DFT results

At the DFT-r2SCAN level, Ba₂SiSe₂S₃ (Cm) (remark: doubtful) shows an average electron effective mass of 0.59 mₑ.
According to DFT-HSE06, the (100) surface of ScHf₂Si₂ (P4/mbm) (14.0 Å thin film) has a vacuum work function of 3.67 eV.
At the HSEsol level, a neutral I vacancy (next to 2 Mg and 1 V) in a sheet of MgVI4 (36-atom cell) shows an electron affinity χ of 2.89 eV.
According to TM, a neutral vacancy on the Al sublattice in Ti₃Cu₂Al (P4/mmm) (cell size N_atoms = 24) has a density of electronic states g(E) within roughly 0.4 eV on either side of the Fermi level of 1.232 states/eV per atom.
At the DFT-PBEsol level, the (101) surface of Sr₄Zn (I4/m) (11.2 Å thin film) shows a specific surface energy of 0.57 J m-2.
At the DFT-HSE06 level, a N dopant on an O site (site 2 of 4) in Na₂BSO₄F₃ (P1̄) (x_N = 4.17%) shows a unit-cell edge length a of 6.684 Å, a unit-cell parameter b of 6.664 Å, a unit-cell edge length c of 6.704 Å, an average distance from the dopant atom to the nearest neighboring atom of 1.538 Å and a change in cell volume per atom of 0.325 %.
At the DFT (LDA) level, the (112̄0) surface of CsScS₂ (R3m) (9.6 Å thin film) (remark: doubtful: it includes the strain energy of another functional's geometry) shows a specific surface energy of 0.56 J m-2.
According to DFT-PBEsol, the (101̄0) surface of Sc₂Ir₃Ga (P3̄m1) (11.5 Å thin film) has a vacuum work function of 4.06 eV.
At the DFT-PBEsol level, the (100) surface of CaCuAl (I4/mmm) (6.5 Å thin film) shows a specific surface energy of 0.99 J m-2.
According to DFT-HSE06, the (001) surface of TaAuAl (P4/nmm) (8.7 Å thin film) has a density of electronic states g(E) within roughly 0.2 eV on either side of the Fermi level of 0.362 states/eV per atom.
According to SevenNet-l3i5 (machine-learned potential), Zr₂Ge (P6̄2m) has a Hill shear modulus of 33.89 GPa, a Young's modulus E in the Hill approximation of 92.66 GPa, a C11 of 157.2 GPa, a C12 of 105.2 GPa, a C13 of 96.73 GPa and a C33 of 140.0 GPa.
At the DFT-HSE06 level, Ti₃W₃Al₂ (R32) shows a calculated band gap of 0.00 eV.
According to PET-OMat-S (machine-learned potential), Mg₄Se₃S (P4̄3m) has a Hill shear modulus of 16.01 GPa, a Young's modulus E in the Hill approximation of 43.11 GPa, a mixing energy relative to MgSe and MgS in the F4̄3m structure of 5.679 meV per atom, a ν (Hill average) of 0.346, an aggregate compressional wave velocity V_P of 4.821 km/s and a S-wave velocity of the polycrystalline material of 2.338 km/s.
According to BEEF-vdW, the (100) surface of CaTaIr (P4/nmm) (6.7 Å thin film) has a vacuum work function of 3.86 eV.
At the DFT-r2SCAN level, the (010) surface of SrCuTaS₄ (P2₁/m) (8.3 Å thin film) shows an average nearest-neighbor distance ⟨d_NN⟩ of 2.387 Å, a film thickness t from the outermost nuclear positions of 7.876 Å and a minimum atomic pair distance r_min of 2.281 Å.
According to DFT-PBEsol, NaLiCuAs (Ama2) has a Hill shear modulus of 19.17 GPa, a Young's modulus E in the Hill approximation of 49.22 GPa, a mixing energy relative to Na₂CuAs and Li₂CuAs in the Cmcm structure of 36.83 meV per atom, a ν (Hill average) of 0.284, an aggregate compressional wave velocity V_P of 4.077 km/s and a S-wave velocity of the polycrystalline material of 2.240 km/s.